Calculated properties

DFT-PBEsol run on Li2InGaSSe3 (P1) finished: mean electron effective mass = 0.24 m_e
DFT-PBEsol run on TlC4O2F2 (P-1), uniaxial strain ε = +1.5% along [010] finished: mean electron effective mass = 1.51 m_e
hybrid DFT (HSE06) run on AgBC4PN3 (R3m), uniaxial strain ε = +2.4% along [11-20] finished: mean electron effective mass = 3.13 m_e
r2SCAN+D3(BJ) run on lithium cadmium iodide LiCdI3 (C2/m) finished: mean electron effective mass = 0.37 m_e
r2SCAN+rVV10 run on indium thallium chloride InTlCl6 (R-3) finished: mean electron effective mass = 0.46 m_e
BEEF-vdW run on lanthanum yttrium aluminum oxide La3Y2AlO9 (P3m1) finished: mean electron effective mass = 0.92 m_e
DFT-PBEsol run on yttrium titanium tantalate (P-31c) finished: mean electron effective mass = 1.73 m_e
DFT (r2SCAN) run on BaCaRuGaO6 (F-43m) (remark: not the ground state) finished: mean electron effective mass = 1.16 m_e
DFT (r2SCAN) run on Mo4Te7Se (Cm), under biaxial strain of -3.6% in the (100) plane (remark: doubtful) finished: mean electron effective mass = 0.44 m_e
hybrid DFT (HSE06) run on Cu6SnMoS8 (F-43m), +3.6% shear strain between [110] and [001] (remark: doubtful) finished: mean electron effective mass = 1.95 m_e
hybrid DFT (HSE06) run on gallium aluminum arsenide GaAl4As5 (I-4m2), uniaxial strain ε = +2% along [110] (remark: doubtful) finished: mean electron effective mass = 0.32 m_e
DFT-PBEsol run on Mg2Pb3Se4Te (Imm2) finished: mean electron effective mass = 0.54 m_e
mBJ run on magnesium indium oxide (Cmce) finished: mean electron effective mass = 0.32 m_e
r2SCAN+rVV10 run on Ge4TeF6 (R3) finished: mean electron effective mass = 0.75 m_e
TM run on potassium cyanide (R3m) finished: mean electron effective mass = 0.89 m_e
DFT-PBEsol run on Zn2AlPN4 (I-4) finished: mean electron effective mass = 0.35 m_e